DFT results

Q: What does RPBE//rev-vdW-DF2 give for the reaction Al(CH₃)I* → Al(CH₃)* + I* on Al-terminated D023-ZrAl₃(110) (remark: this method puts whole depositions too far uphill)?
A: The reaction energy E_rxn, non-interacting separate adsorbates is -0.28 eV.

Q: What does r²SCAN+rVV10 give for the reaction Bi (second layer) + Si (top layer) → Bi (top layer) + Si (second layer) (direct exchange between the top two layers; the two bonded atoms swap places directly, with no adatom or vacancy to help) on clean silicon (001) 2×1 surface under an equibiaxial in-plane strain of +3.0% (2.51 nm² cell) (remark: not checked against measurements; a bare dimer is flat rather than buckled in some state; its electronic state is in doubt; on this stretched face a flat dimer may be lower)?
A: The energy change of the reaction is -1.37 eV.

Q: What does r²SCAN+rVV10 give for the etch step (*Br)3(*O)2(*OH)2La → the surface without it + LaBr3(g) (LaBr3 leaving; once the site has reacted with 3 HBr) on pristine hexagonal La₂O₃(0001) (1.20 nm² cell) (remark: not checked against measurements; other bonds change too)?
A: The reaction energy to the separated products is 5.07 eV.

Task: estimate the HSE06-D3(BJ)//r²SCAN+rVV10 with a ωB97M-V cluster correction result for the etch step (*C)3CH + F(g) → (*C)3C• + HF(g) (F• taking H) on H-saturated diamond(111) surface with each top C bearing one H (0.88 nm² cell) (remark: not checked against measurements).
Answer: ΔE_rxn (separated reactants → separated products) -1.41 eV, energy of reaction from the isolated reactants to the adsorbed products, without desorption -1.79 eV and ΔE_des of the gaseous product 0.38 eV